Q: What does r²SCAN give for Ta4ZnAlC2 [P-6m2]?
A: The tantalum 5d density of states at the Fermi energy per eV per tantalum atom is 0.62, the zinc 3d density of states at the Fermi energy per eV per zinc atom is 0.028, the aluminum 3p density of states at the Fermi energy per eV per aluminum atom is 0.12 and the carbon 2p density of states at the Fermi energy per eV per carbon atom is 0.067.

Q: What does r²SCAN give for ZrTa14W [Cmmm]?
A: The zirconium 4d density of states at the Fermi energy per eV per zirconium atom is 1.34, the tantalum 5d density of states at the Fermi energy per eV per tantalum atom is 1.08 and the tungsten 5d density of states at the Fermi energy per eV per tungsten atom is 0.62.

Q: What does r²SCAN give for Mg2GaAl9 [P4/mmm]?
A: The gallium 4s density of states at the Fermi energy per eV per gallium atom is 0.13, the gallium 4p density of states at the Fermi energy per eV per gallium atom is 0.25 and the aluminum 3p density of states at the Fermi energy per eV per aluminum atom is 0.28.

Q: What does r²SCAN+rVV10 give for SrZnBi2 [I4/mmm]?
A: The strontium 4d density of states at the Fermi energy per eV per strontium atom is 0.17, the zinc 3d density of states at the Fermi energy per eV per zinc atom is 0.002, the bismuth 6s density of states at the Fermi energy per eV per bismuth atom is 0.007 and the bismuth 6p density of states at the Fermi energy per eV per bismuth atom is 0.19.

Task: estimate the r²SCAN result for RhCu3Ga3 [P6_3/m].
Answer: rhodium 4d density of states at the Fermi energy per eV per rhodium atom 0.65, copper 3d density of states at the Fermi energy per eV per copper atom 0.13, gallium 4s density of states at the Fermi energy per eV per gallium atom 0.068 and gallium 4p density of states at the Fermi energy per eV per gallium atom 0.30

Task: estimate the r²SCAN result for YPd3Si2 [C2/m].
Answer: yttrium 4d density of states at the Fermi energy per eV per yttrium atom 0.61, palladium 4d density of states at the Fermi energy per eV per palladium atom 0.28 and silicon 3p density of states at the Fermi energy per eV per silicon atom 0.45

Task: estimate the r²SCAN result for Sc2HfAs3 [I4/mmm].
Answer: scandium 3d density of states at the Fermi energy per eV per scandium atom 0.33, hafnium 5d density of states at the Fermi energy per eV per hafnium atom 0.53, arsenic 4s density of states at the Fermi energy per eV per arsenic atom 0.004 and arsenic 4p density of states at the Fermi energy per eV per arsenic atom 0.080

Task: estimate the r²SCAN result for NbMnPd2 [P4/mmm].
Answer: niobium 4d density of states at the Fermi energy per eV per niobium atom 0.66, manganese 3d density of states at the Fermi energy per eV per manganese atom 0.34 and palladium 4d density of states at the Fermi energy per eV per palladium atom 0.20

Q: What does r²SCAN give for ScNi3Zn2 [P6/mmm]?
A: The scandium 3d density of states at the Fermi energy per eV per scandium atom is 0.69, the nickel 3d density of states at the Fermi energy per eV per nickel atom is 0.57 and the zinc 3d density of states at the Fermi energy per eV per zinc atom is 0.020.

Q: What does r²SCAN give for YW2Fe10 [Immm]?
A: The yttrium 4d density of states at the Fermi energy per eV per yttrium atom is 0.37, the tungsten 5d density of states at the Fermi energy per eV per tungsten atom is 0.58 and the iron 3d density of states at the Fermi energy per eV per iron atom is 0.38.

Task: estimate the r²SCAN result for Ba4Pt3Ga [Pmm2].
Answer: barium 5d density of states at the Fermi energy per eV per barium atom 0.46, platinum 5d density of states at the Fermi energy per eV per platinum atom 0.12, gallium 4s density of states at the Fermi energy per eV per gallium atom 0.024 and gallium 4p density of states at the Fermi energy per eV per gallium atom 0.89

Task: estimate the r²SCAN result for Hf15In4Al [P4/mmm].
Answer: hafnium 5d density of states at the Fermi energy per eV per hafnium atom 0.78, indium 5s density of states at the Fermi energy per eV per indium atom 0.017, indium 5p density of states at the Fermi energy per eV per indium atom 0.22 and aluminum 3p density of states at the Fermi energy per eV per aluminum atom 0.22

Task: estimate the r²SCAN result for La2WMoC3 [Cm].
Answer: lanthanum 5d density of states at the Fermi energy per eV per lanthanum atom 0.27, lanthanum 4f density of states at the Fermi energy per eV per lanthanum atom 0.071, tungsten 5d density of states at the Fermi energy per eV per tungsten atom 0.44, molybdenum 4d density of states at the Fermi energy per eV per molybdenum atom 0.57 and carbon 2p density of states at the Fermi energy per eV per carbon atom 0.11

Q: What does r²SCAN give for Ti [R-3m]?
A: The titanium 3d density of states at the Fermi energy per eV per titanium atom is 0.93.

Q: What does r²SCAN give for Lu2CoGa8 [P4/mmm]?
A: The lutetium 5d density of states at the Fermi energy per eV per lutetium atom is 0.38, the lutetium 4f density of states at the Fermi energy per eV per lutetium atom is 0.007, the cobalt 3d density of states at the Fermi energy per eV per cobalt atom is 0.70, the gallium 4s density of states at the Fermi energy per eV per gallium atom is 0.071 and the gallium 4p density of states at the Fermi energy per eV per gallium atom is 0.21.

Q: What does r²SCAN give for Heusler ErAu2In?
A: The erbium 5d density of states at the Fermi energy per eV per erbium atom is 0.66, the gold 5d density of states at the Fermi energy per eV per gold atom is 0.086, the indium 5s density of states at the Fermi energy per eV per indium atom is 0.038 and the indium 5p density of states at the Fermi energy per eV per indium atom is 0.45.